First-principles data

compound & space group & functional & result \\
\hline
Zr2FeRh & P4/mmm & r2SCAN with spin–orbit coupling & m_orb(Zr) for M ∥ c -0.010 μ_B; μ_orb of Zr (spins ∥ a) -0.011 μ_B; μ_orb of Fe (spins ∥ a) 0.029 μ_B \\
triclinic In2CrSnBr6 & P-1, no. 2 & r2SCAN+U+rVV10 & electron effective mass along a direction 21° from [11−1] 0.47 m_e; electron effective mass along a direction 19° from [011] 3.5 m_e; electron m* at 9° relative to the a axis 6.7 m_e \\